Calculated properties

1. 2H-S2Ta: r2SCAN meta-GGA polarization contrast in reflectance at 633 nm 10 points
2. S4TaW (space group P-6m2): r2SCAN meta-GGA polarization contrast in reflectance at 633 nm 12 points
3. TaNb2WS8 (space group Imm2): r2SCAN meta-GGA polarization contrast in reflectance at 633 nm 7 points
4. CuMgSn (space group F-43m): r2SCAN meta-GGA polarization contrast in reflectance at 633 nm 0 points, mean interband contribution to Im ε between 800 and 2500 nm 12.1, average C_abs/V of a small sphere in water (λ = 700–1350 nm) 4.1 μm² per μm³, average C_abs/V of a small sphere in water (λ = 400–700 nm) 18.2 μm² per μm³